First-principles data

| Compound | Symmetry | Case | Functional | Remark | Result |
|---|---|---|---|---|---|
| AlGa7P6Sb2 | Pm, monoclinic | neutral gallium antisite on the antimony site (next to 2 Al and 2 Ga), 32-atom supercell | HSEsol | doubtful | net spin magnetisation per cell 0.000 μ_B |
| NiIrSi2(010) surface | Pmc21, orthorhombic | 17.9 Å thin film | AM05 | - | work function Φ 4.67 eV |